Simulation summary

Formula & Symmetry & System & Theory & Result \\
\hline
ScSeS & P-1 & - & HSE06 & calculated minimum direct band gap 2.073 eV \\
In2SeS & P63mc & sheet, 1 layer & r²SCAN+D3(BJ)-ATM+SOC & calculated minimum direct band gap 2.168 eV \\
CuAsO2 & P-1 & sheet, 1 layer & HSE06+D3(BJ) & calculated minimum direct band gap 3.202 eV; hole conductivity effective mass (directional harmonic mean) 0.848 m₀ \\
fluorite-type uranium dinitride & - & (111) face, thickness t = 15.1 Å & HSE06 & calculated minimum direct band gap 1.766 eV \\
cubic calcium zirconium hexafluoride & - & (110) face, thickness t = 12.0 Å & HSE03 & calculated minimum direct band gap 7.667 eV \\
Al3YO6 & C2/c, #15 & - & r²SCAN & calculated minimum direct band gap 5.535 eV \\
PH4I & P4/nmm, #129 & 2D sheet, 3-layer & TASK & calculated minimum direct band gap 4.489 eV \\
In2SiS2Se & P-1, #2 & 2D sheet, layer number N = 1 & HSE06 & calculated minimum direct band gap 2.781 eV \\
NbNa3Se4 & I-43m, #217 & (001) face, thickness t = 7.4 Å & HSE06 & calculated minimum direct band gap 2.602 eV \\
SnKH & P2_1/m, #11 & (010) face, thickness t = 11.4 Å & sX-LDA & calculated minimum direct band gap 0.613 eV \\
La2GeI2 & R-3m, #166 & 2D sheet, 3-layer & HISS & calculated minimum direct band gap 0.936 eV \\
RaMg2S3 & Immm & (010) surface, 13.0 Å film & HSE06 & calculated minimum direct band gap 3.091 eV \\
KZrF5 & Immm & (001) surface, 9.1 Å film & LDA & calculated minimum direct band gap 5.898 eV \\
ordered Mg0.5Zn0.5Te & Pna2_1, #33 & (010) face, thickness t = 17.7 Å & HISS & calculated minimum direct band gap 3.352 eV \\
AlGaBAs3 & Imm2, #44 & - & HSE06 & calculated minimum direct band gap 1.458 eV; hole conductivity effective mass (directional harmonic mean) 0.211 m₀ \\
Cs2RbScF6 & - & (110) film, about 13 Å thick (on the ordered crystal's own axes) & HSE06 & calculated minimum direct band gap 7.370 eV \\